{"compound": "orthorhombic WV3O8", "space_group": "Pmm2", "system": "oxygen-site nitrogen (site 5 of 6), N doping level: 6.25%", "method": "r²SCAN", "cell parameter a [Å]": 3.896, "b-axis length [Å]": 6.083, "lattice constant c [Å]": 8.433, "mean distance between the dopant and its 3 nearest neighbours [Å]": 1.882, "change in cell volume per atom [%]": -0.511}
{"compound": "tetragonal Pd8PI", "space_group": "P-4", "method": "PBE", "cell parameter a [Å]": 5.303, "lattice constant c [Å]": 5.893}
{"compound": "In3Ga2AlP6", "space_group": "P3m1", "method": "PBE", "cell parameter a [Å]": 4.052, "lattice constant c [Å]": 19.91}
{"compound": "YSc2InN4", "space_group": "I4/mmm", "method": "PBEsol", "cell parameter a [Å]": 4.642, "lattice constant c [Å]": 9.209}
{"compound": "alpha-trisilicon tetranitride", "system": "nitrogen-site oxygen (site 4 of 4), 1 in every 16 substituted", "method": "r²SCAN", "cell parameter a [Å]": 7.775, "lattice constant c [Å]": 5.620, "mean distance between the dopant and its 3 nearest neighbours [Å]": 1.801, "change in cell volume per atom [%]": 0.651}
{"compound": "WRuO4", "space_group": "Cmmm", "system": "P substituting for O (next to 2 Ru and 1 W), 25% P", "method": "r²SCAN", "cell parameter a [Å]": 8.039, "b-axis length [Å]": 6.859, "lattice constant c [Å]": 2.931, "mean distance between the dopant and its 3 nearest neighbours [Å]": 2.336, "change in cell volume per atom [%]": 23.30}
{"compound": "hexagonal MnNiP", "space_group": "P-62m", "method": "PBEsol", "cell parameter a [Å]": 5.782, "lattice constant c [Å]": 3.403}
{"compound": "tetragonal KMgAs", "space_group": "P4/nmm", "system": "magnesium-site bismuth, 1 in every 8 substituted", "method": "PBE", "cell parameter a [Å]": 4.671, "lattice constant c [Å]": 7.894, "mean distance between the dopant and its 4 nearest neighbours [Å]": 2.973, "change in cell volume per atom [%]": 4.481}
{"compound": "LaCuOTe", "space_group": "P4/nmm", "system": "Mg substituting for Cu, 12.5% Mg", "method": "PBE", "cell parameter a [Å]": 4.198, "lattice constant c [Å]": 9.587, "mean distance between the dopant and its 8 nearest neighbours [Å]": 2.907, "change in cell volume per atom [%]": 2.112}
{"compound": "trigonal Sc3InGa2N6", "space_group": "P3m1", "system": "nitrogen-site sulfur (site 5 of 6), 1 in every 24 substituted", "method": "r²SCAN", "cell parameter a [Å]": 3.172, "lattice constant c [Å]": 15.39, "mean distance between the dopant and its 6 nearest neighbours [Å]": 2.388, "change in cell volume per atom [%]": 2.422}
{"compound": "bcc elemental iron", "space_group": "Im-3m", "system": "zinc on a lattice site, Zn doping level: 3.12%", "method": "r²SCAN", "cell parameter a [Å]": 2.864, "mean distance between the dopant and its 8 nearest neighbours [Å]": 2.511, "change in cell volume per atom [%]": 0.351}
{"compound": "monoclinic ordered Hf0.5Ti0.5Se2", "space_group": "C2/m", "method": "PBE+D3(BJ)", "cell parameter a [Å]": 13.46, "b-axis length [Å]": 3.604, "lattice constant c [Å]": 6.243, "density ρ [g/cm^3]": 6.703, "average distance from each atom to its closest neighbor [Å]": 2.583, "β angle of the conventional unit cell [°]": 117.5}
{"compound": "monoclinic ordered Cd0.6Zn0.4S0.8Te0.2", "space_group": "Cm", "method": "LDA", "cell parameter a [Å]": 6.981, "b-axis length [Å]": 4.030, "lattice constant c [Å]": 16.65}
{"compound": "HfNbCN", "space_group": "R3m", "system": "Mo substituting for Hf, 1 in 7", "method": "LDA", "cell parameter a [Å]": 3.140, "lattice constant c [Å]": 15.43, "mean distance between the dopant and its 6 nearest neighbours [Å]": 2.225, "change in cell volume per atom [%]": -0.891}
{"compound": "tetragonal LiFeAs (lithium iron arsenide)", "space_group": "P4/nmm", "method": "PBEsol", "cell parameter a [Å]": 3.731, "lattice constant c [Å]": 6.063, "measured": "a = 3.76 Å"}
{"compound": "tetragonal ordered Sn0.0625Ge0.0625Si0.875", "space_group": "P-4m2", "method": "PBE", "cell parameter a [Å]": 7.865, "lattice constant c [Å]": 5.546}
{"compound": "trigonal TaWSe4", "space_group": "P-3m1", "method": "r²SCAN+D3(BJ)", "cell parameter a [Å]": 3.374, "lattice constant c [Å]": 25.96}
{"compound": "monoclinic Ga3Te2Se", "space_group": "C2/m", "system": "gallium-site germanium (next to 1 Ga, 2 Se and 1 Te), 1 in every 18 substituted", "method": "PBE+D3(BJ)", "cell parameter a [Å]": 17.34, "b-axis length [Å]": 4.041, "lattice constant c [Å]": 10.17, "mean distance between the dopant and its 4 nearest neighbours [Å]": 2.618, "change in cell volume per atom [%]": 0.673}
{"compound": "rock-salt aluminium nitride", "system": "aluminum-site strontium, 1 in every 27 substituted", "method": "PBEsol", "cell parameter a [Å]": 4.100, "mean distance between the dopant and its 6 nearest neighbours [Å]": 2.257, "change in cell volume per atom [%]": 4.151}
{"compound": "monoclinic ordered In0.25Ga0.5Al0.25Sb", "space_group": "Cm", "method": "r²SCAN", "cell parameter a [Å]": 14.65, "b-axis length [Å]": 4.416, "lattice constant c [Å]": 7.666, "density ρ [g/cm^3]": 5.223, "average distance from each atom to its closest neighbor [Å]": 2.677, "β angle of the conventional unit cell [°]": 99.96}
{"compound": "cubic RbCdCl3", "space_group": "Pm-3m", "method": "PBE", "cell parameter a [Å]": 5.269, "density ρ [g/cm^3]": 3.453, "average distance from each atom to its closest neighbor [Å]": 2.853, "average nearest-neighbor distance around Rb (CN = 12) [Å]": 3.726}
{"compound": "Ga4P3As", "space_group": "R-3m", "system": "Se substituting for As, 1 in 4", "method": "PBE", "cell parameter a [Å]": 7.885, "lattice constant c [Å]": 19.54, "mean distance between the dopant and its 4 nearest neighbours [Å]": 2.549, "change in cell volume per atom [%]": 0.796}
{"compound": "monoclinic Sb2S3 (antimony(III) sulfide)", "space_group": "C2/m", "method": "r²SCAN+D3(BJ)", "cell parameter a [Å]": 14.31, "b-axis length [Å]": 3.789, "lattice constant c [Å]": 9.439, "density ρ [g/cm^3]": 4.448, "average distance from each atom to its closest neighbor [Å]": 2.483, "β angle of the conventional unit cell [°]": 97.71, "measured": "Sb2S3 (stibnite, Pnma): density 4.65 g/cm³"}
{"compound": "trigonal Ga2NP", "space_group": "P3m1", "system": "nitrogen-site carbon, C doping level: 11.1%", "method": "PBEsol", "cell parameter a [Å]": 3.479, "lattice constant c [Å]": 5.896, "mean distance between the dopant and its 4 nearest neighbours [Å]": 2.021, "change in cell volume per atom [%]": -0.405}